The ligand transfer F* + Hacac → acac* + HF, which hands acac to a top La atom (originally bonded to 9 F) on LaF₃(0001) (1.33 nm² cell) was studied in ωB97M-V//r2SCAN+rVV10 (remark: r2SCAN+rVV10 missed its lab check on barriers; a higher saddle may lie on the way; a lower path may exist; other bonds change too; the product has a lower form), where its overall barrier including desorption (largest rise from any state to a later one) equals 1.60 eV.

Within DD-PBE0 on HSE06 geometries, Ge at the N position in wurtzite AlN (charge +1, spin 1, about Cs symmetry, nucleus: Al with 4 N at 1.86 to 1.93 Å, 4.71 Å from the atom with the most spin, mean of 2 alike) (remark: the sign means little, as η is near 1) is found to have a ²⁷Al quadrupolar coupling constant of -5.83 MHz.